Pr2MoC2 (space group P4_2/mnm) was studied in DFT-r2SCAN, where its shear modulus G equals 65 GPa and its elastic modulus (E) equals 166 GPa.